Simulation summary

At the HISS level, an O vacancy near the interface of Al2O3 on 4H-SiC(0001) (1.8 Å into the amorphous Al2O3 from interface 2, the C face, (000-1), of 4H-SiC against Al2O3, at a site bonded to 3 Al) (remark: one site in one model; the glass itself may hold the carrier; not converged with the cell's size; the same calculation in HSE06 missed its lab check) shows an ε(-1/-2) − E_VBM, 4H-SiC of 3.33 eV.
According to HISS, H at an interstitial site near the interface between (1-100)-oriented 4H-SiC and its SiO2 overlayer (0.1 Å into the 4H-SiC from interface 1, bonded to 1 O at charge +1, bonded to 1 O at charge -1) (remark: one site in one model; its depth differs with its charge; the same calculation in HSE06 missed its lab check) has an ε(+1/0) − E_VBM, 4H-SiC of 2.38 eV.